Computed values

| Compound | Space group | System | Theory | Work function [eV] |
|---|---|---|---|---|
| HfZr2O | C2/c | (021)-oriented surface | r2SCAN | 3.76 |
| Sc2ZrCo | Cmcm | (011) surface, no spin | r2SCAN | 3.31 |
| Zr3As | P42/n | (111)-oriented surface | r2SCAN+rVV10 | 3.74 |
| Fe3Co | P4/mmm | (221)-oriented surface | r2SCAN | 4.23 |
| TaNiB | Cmcm | (131) surface, no spin | r2SCAN | 4.08 |
| Ta2MoOs | Fm-3m | (110)-oriented surface | r2SCAN | 4.72 |
| NdRh2P2 | P4/nmm | (201)-oriented surface | r2SCAN | 3.42 |
| Mn2Co3Al | P-3m1 | (11-20)-oriented surface | r2SCAN | 4.56 |
| NaAu2Al2 | P4/nmm | (201) surface | r2SCAN | 3.81 |
| Ca3Mg7Pt4 | C2/m | (001) surface | r2SCAN | 3.40 |
| ScB4 | P4/mbm | (111) surface | LDA | 4.05 |
| ErMnGe | Pnma | (112) surface | r2SCAN | 3.76 |
| Sc2SiAs | Cmcm | (101)-oriented surface | r2SCAN | 4.04 |
| InSb2Se | P4/mmm | (210)-oriented surface | r2SCAN+rVV10 | 4.39 |
| PtIrTe3 | R-3m | (0001)-oriented surface | r2SCAN+rVV10 | 5.23 |
| ScMnPt6 | P4/mmm | (112)-oriented surface | r2SCAN | 4.93 |
| CaTlBi2 | P4/mmm | (210) surface | r2SCAN+rVV10 | 3.38 |
| Y2Ni4Ga3 | Cmce | (101)-oriented surface, non-spin-polarized | r2SCAN | 4.07 |
| Hf3Rh4 | R-3 | (07-72) surface | r2SCAN | 3.84 |
| CaPdZn | Pnma | (210) surface | r2SCAN | 3.20 |
| MnFeSi2 | P21 | (101)-oriented surface | r2SCAN | 4.99 |
| Ti5Ge4 | Pnma | (021) surface | r2SCAN | 4.12 |
| ScMo2O6 | P42/mnm | (100)-oriented surface | r2SCAN | 4.84 |
| CaNi4Sn2 | I4/mcm | (310)-oriented surface, non-spin-polarized | r2SCAN | 4.13 |
| Sc5O7 | C2/m | (101)-oriented surface | r2SCAN+rVV10 | 2.75 |
| Co3Os4 | R-3m | (01-12) surface | r2SCAN | 4.84 |
| Mg2Al7 | P-31m | (2-1-12)-oriented surface | PBEsol | 3.91 |
| Fe2NiB | Pnma | (001)-oriented surface | r2SCAN | 4.76 |
| Y3InC | Pm-3m | (310) surface | r2SCAN+rVV10 | 2.99 |
| NiZnAl4 | I4/mcm | (211)-oriented surface, non-spin-polarized | r2SCAN | 4.28 |
| SrMg6In2 | P4/mmm | (103) surface | r2SCAN | 3.52 |
| Y3ZrN4 | Cmmm | (201) surface | r2SCAN+rVV10 | 1.91 |